DFT results

compound & system & theory & remark & result \\
\hline
rutile O$_{2}$Ti & point defect Pd$_\text{Ti}$, charge +2, spin 1, about Cs symmetry, nucleus: O with 3 Ti at 1.91 to 2.10 Å, 2.7 Å from the atom with the most spin & HSE06 hybrid DFT & a lower, rearranged state exists & isotropic ¹⁷O hyperfine constant A$_{iso}$ -6.54 MHz; ¹⁷O anisotropic hfi parameter (A∥ − a)/2 3.06 MHz; oxygen-17 quadrupole coupling constant (QCC) -1.91 MHz; EFG asymmetry (V$_{xx}$ − V$_{yy}$)/V$_{zz}$ 0.87; atomic spin population (Voronoi partitioning) 0.066 electrons; s-projected spin magnetization within the atom's PAW sphere 0.002 electrons \\
theta-Al$_{2}$O$_{3}$ & (N$_\text{O}$ + V$_\text{Al}$) complex, charge -1, spin 1/2, on the Al site with 4 O at a mean 1.77 Å and the O site with 3 Al at a mean 1.79 Å, about C1 symmetry, nucleus: O with 4 Al at 1.78 to 2.03 Å, 2.89 Å from the atom with the most spin & PBEsol on HSE06 geometries & this charge is never the stable one & isotropic ¹⁷O hyperfine constant A$_{iso}$ -4.33 MHz; ¹⁷O anisotropic hfi parameter (A∥ − a)/2 -1.86 MHz; oxygen-17 quadrupole coupling constant (QCC) -1.04 MHz; atomic spin population (Voronoi partitioning) 0.011 electrons \\